{"compound": "AgGeTeS", "space_group": "Cm", "method": "r2SCAN+rVV10", "band centre from the Fermi level (filled shells, Te 5s) [eV]": -11.59, "electrons per atom (filled shells, Te 5p)": 4.1, "band centre from the Fermi level (filled shells, Te 5p) [eV]": -3.23, "electrons per atom (filled shells, S 3p)": 4.7, "band centre from the Fermi level (filled shells, S 3p) [eV]": -3.26}